First-principles data

Formula; Case; Functional; Remark; Result
V_O + N near the interface of a-HfO₂ on a-InGa₃Zn₂O₈; 0.2 Å into the amorphous HfO2 from interface 1; HISS; "one site in one model; the glass itself may hold the carrier; includes a wider rearrangement of the stack; the same calculation in HSE06 missed its lab check"; transition level above valence band of amorphous InGa3Zn2O8 (+4/+3) 3.06 eV
N_O point defect close to the interface of amorphous Al₂O₃ on amorphous InGa₃Zn₂O₈; 2.5 Å into the amorphous InGa3Zn2O8 from interface 1; TASK; "one site in one model; a metastable level in HSE06; includes a wider rearrangement of the stack; an unsure charge correction; the same calculation in HSE06 missed its lab check"; "transition level above valence band of amorphous InGa3Zn2O8 (+3/+2) 1.44 eV; transition level above valence band of amorphous InGa3Zn2O8 (+2/+1) 1.59 eV"